Computed values

Compound; Space group; System; experimental value; Theory; Remark; Result
Na2TiO3; -; thin (001)-oriented layer, roughly 8 angstroms thick; -; MGGAC; -; E_vac − E_VBM 5.5 eV
ScPt2Zn2Ga2; R-3m; (0001) surface, 20.7 Å film; -; r2SCAN-L; -; vacuum work function 4.0 eV
akimotoite (magnesium metasilicate); -; iron atom occupying a silicon lattice site (Fe_Si), dopant: Fe, 25%; undoped MgSiO3 (enstatite, Pbca): band gap 8.8 eV (300 K, normal-incidence specular reflectance); HSE06 hybrid DFT; doubtful: the result may owe much to the strain of another method's geometry; "calculated maximum gap around the Fermi energy 3.128 eV; calculated energy gap between occupied and unoccupied states 3.128 eV"
hexagonal BaNbO3; P6_3/mmc; antimony atom occupying a niobium lattice site (Sb_Nb), 1 out of 8; -; HSE06 hybrid DFT; -; "calculated maximum gap around the Fermi energy 1.047 eV; calculated energy gap between occupied and unoccupied states 0.979 eV"
cristobalite-type PNO; I2_12_12_1; neutral phosphorus monovacancy (V_P), 48-atom cell, μi = μi(pure element); -; vdW-DF; doubtful: it includes the strain energy of another functional's geometry; formation energy E_f 7.1 eV
rhombohedral CsCrSe2(11-20); R-3m; t_film = 7.7 Å; -; r2SCAN+rVV10; -; E_vac − E_VBM 3.3 eV
orthorhombic gadolinium(III) telluride (Gd2Te3); Pnma; (100) surface plane, t_film = 17.9 Å; -; DFT (PBEsol); -; calculated band-gap energy 0.2 eV
tetragonal Cs2CuBrCl6; I4/mmm; -; -; PET-OMAD-S (machine-learned potential); -; mean atomic volume 29 Å³/atom